First-principles data

Formula  Space group  Case  Functional  V/N [Å³ per atom]
intermetallic WPtCu  I4mm, #107  -  OFR2  14
Sr₆CSeCl₆  P4/mmm, #123  -  WC  29
In₂TiF₆ (indium titanium fluoride)  P3̄m1, #164  uniaxial strain ∥ [11̄00]: +0.8%  HSE06  17
ordered In₀.₆Ga₀.₄N  I4̄m2, #119  -  r2SCAN  14